DFT results

| Compound | Symmetry | Case | Functional | Remark | Result |
|---|---|---|---|---|---|
| ScPdSi | - | (11-20)-oriented film, ~11 Å thick, indexed on the ordered crystal's axes, outermost Pd replaced by Ni | PBEsol | - | average nearest-neighbour interatomic distance 2.477 Å; geometric thickness (center to center of the outermost atoms) 8.424 Å; shortest interatomic distance between a substituted site and the remainder of the film 2.266 Å |
| ordered CoAl1.5Ga0.5 | Pn-3m | - | r²SCAN | - | N(E) within ~0.4 eV of E_F 0.587 states/eV per atom; CoAl2–CoGa2 mixing energy (Fm-3m endmembers as reference) -5.596 meV atom⁻¹ |
| BaPbSr2Hf2S8 | Amm2 | - | PBEsol | - | formation energy from the elements -1.64 eV per atom |
| ZnSnBi2 | I-42d | (110) surface, 4.6 Å film | LDA | doubtful: it includes the strain energy of another functional's geometry | surface energy σ 0.44 J m⁻² |